Calculated properties

According to r²SCAN on HSE06 geometries, a B–Al defect pair (B_C–Al_Si) in 4H-silicon carbide (4H polytype, charge +1, spin 1/2, on the hexagonal site of Si and the quasi-cubic site of C, about Cs symmetry, nucleus: Si with 3 C at 1.87 to 1.90 Å and 1 B at 1.93 Å, 1.93 Å from the atom with the most spin) (remark: this charge is never the stable one; probably depends on the cell's size; a mean over unlike nuclei or directions; the isotropic part lacks core polarization) has an isotropic hyperfine constant a(²⁹Si) of 11.8 MHz and an axial spin-dipolar term b of the ²⁹Si A-tensor (A∥ = a_iso + 2b) of 0.52 MHz.
At the HSE06 level, Co on Si's site in Si2N2O (space group Cmc21) (charge 0, spin 5/2, about C1 symmetry, nucleus: Si with 1 O at 1.60 Å and 3 N at 1.72 to 1.73 Å, 3.21 Å from the atom with the most spin) (remark: the isotropic part lacks core polarization) shows an isotropic hyperfine constant a(²⁹Si) of -3.30 MHz and an axial spin-dipolar term b of the ²⁹Si A-tensor (A∥ = a_iso + 2b) of -0.89 MHz.
At the HSE06 level, a Si–Si defect pair (Si_N–Si_N) in beta-silicon nitride (charge -1, spin 1/2, on the N site with 3 Si at a mean 1.73 Å and the N site with 3 Si at a mean 1.73 Å, about C1 symmetry, nucleus: Si with 4 N at 1.72 to 1.80 Å, 2.7 Å from the atom with the most spin) (remark: this charge is never the stable one; the isotropic part lacks core polarization) shows an isotropic hyperfine constant a(²⁹Si) of 0.38 MHz and an axial spin-dipolar term b of the ²⁹Si A-tensor (A∥ = a_iso + 2b) of -11.1 MHz.
According to PBEsol on HSE06 geometries, a P–N defect pair (P_Si–N_O) in zircon-type hafnium orthosilicate (charge -1, spin 1/2, about C1 symmetry, nucleus: Si with 4 O at 1.61 to 1.63 Å, 3.65 Å from the atom with the most spin) (remark: this charge is never the stable one; not a gapped ground state in this method; the isotropic part lacks core polarization) has an isotropic hyperfine constant a(²⁹Si) of -0.86 MHz and an axial spin-dipolar term b of the ²⁹Si A-tensor (A∥ = a_iso + 2b) of -0.90 MHz.
According to PBEsol on HSE06 geometries, Au on Si's site next to interstitial Fe in diamond cubic Si (space group Fd-3m) (charge -1, spin 2, about Cs symmetry, nucleus: Si with 4 Si at 2.33 to 2.36 Å, 4.74 Å from the atom with the most spin, mean of 2 alike) (remark: the ground state is unsure; another electronic state than HSE06's; not a gapped ground state in this method; the isotropic part lacks core polarization) has an isotropic hyperfine constant a(²⁹Si) of -12.1 MHz and an axial spin-dipolar term b of the ²⁹Si A-tensor (A∥ = a_iso + 2b) of -1.63 MHz.
According to r²SCAN on HSE06 geometries, S on O's site next to a vacancy of O in α-quartz SiO2 (space group P3221) (charge -1, spin 1/2, about C1 symmetry, nucleus: Si with 3 O at 1.66 to 1.68 Å and 1 Si at 2.37 Å, 2.37 Å from the atom with the most spin) (remark: a lower, rearranged state exists; the isotropic part lacks core polarization) has an isotropic hyperfine constant a(²⁹Si) of -490 MHz and an axial spin-dipolar term b of the ²⁹Si A-tensor (A∥ = a_iso + 2b) of -26.8 MHz.
According to DD-PBE0 on HSE06 geometries, a vacancy–Si defect pair (V_La–Si_La) in hexagonal lanthana (space group P-3m1, trigonal) (charge -1, spin 1/2, about C1 symmetry, nucleus: Si with 4 O at 1.63 to 1.68 Å and 1 La at 3.25 Å, part of the defect, 3.85 Å from the atom with the most spin) (remark: this charge is never the stable one; the isotropic part lacks core polarization) has an isotropic hyperfine constant a(²⁹Si) of 0.22 MHz and an axial spin-dipolar term b of the ²⁹Si A-tensor (A∥ = a_iso + 2b) of -0.24 MHz.
According to r²SCAN on HSE06 geometries, Nb replacing Si in zinc-blende SiGe (an ordered alloy, charge -1, spin 1, about Td symmetry, nucleus: Si with 4 Ge at 2.40 Å, 6.79 Å from the atom with the most spin, mean of 12 alike, the lower in isotropic coupling's size of 2 such) (remark: the isotropic part lacks core polarization) has an isotropic hyperfine constant a(²⁹Si) of -0.77 MHz and an axial spin-dipolar term b of the ²⁹Si A-tensor (A∥ = a_iso + 2b) of -0.04 MHz.